Compound  Symmetry  System  Functional  Remark  Result
Hf3ZrPd2(110) surface  P4mm  4.6-Å-thick slab  r²SCAN  -  surface energy per unit area 1.90 J m⁻²
TiVCoAl(110) surface  F-43m  10.5-Å-thick slab  PBEsol  -  net spin moment 0.68 μB/atom
Na2CdSnCl6  R3  neutral Cl_i center, 40-atom supercell, elemental reference states  r²SCAN  -  defect formation enthalpy ΔHf 0.65 eV
Pt5Sn  C2/m  (100) surface, 4.2 Å film  r²SCAN  -  surface energy per unit area 2.00 J m⁻²
LaCu2Au  Cmcm  -  BEEF-vdW  -  N(E) within ~0.4 eV of EF 0.524 states/eV per atom; ΔH_mix relative to LaAu3 (P63/mmc) and LaCu3 (P63/mmc) -13.78 meV per atom
Ag3Al5  P4mm  Pb_Al center (site 5 of 5), 1/20 substitution  LDA  doubtful: it includes the strain energy of another functional's geometry  ΔE_sub 1.44 eV
Rb2P2MnS6(010) surface  P21/c  12.2-Å-thick slab  PBEsol  -  VBM depth below vacuum 3.92 eV
Zr2Ti3C5(010) surface  Immm  8.9-Å-thick slab  r²SCAN  -  surface energy per unit area 1.63 J m⁻²